Calculations on a complex of a Li-on-Ga substitution and a Sn-on-Ga substitution in β-gallium(III) oxide (charge 0, spin 1/2, on the Ga site with 6 O at a mean 2.00 Å and the Ga site with 6 O at a mean 2.00 Å, about C1 symmetry, nucleus: Ga with 4 O at 1.81 to 1.90 Å, 1.9 Å from the atom with the most spin) with r2SCAN on HSE06 geometries yield a nuclear quadrupole coupling constant (NQCC) of gallium-69 of 20.7 MHz and an integrated spin magnetization in the atom's Voronoi volume of -0.006 electrons.
With r2SCAN on HSE06 geometries, we obtain for a complex of a Be-on-Ga substitution and a Ga vacancy defect in wurtzite gallium nitride [P6<sub>3</sub>mc] (charge -2, spin 1, about C1 symmetry, nucleus: Ga with 4 N at 1.92 to 1.96 Å, 5.23 Å from the atom with the most spin) a nuclear quadrupole coupling constant (NQCC) of gallium-69 of 12.3 MHz and an integrated spin magnetization in the atom's Voronoi volume of -0.007 electrons.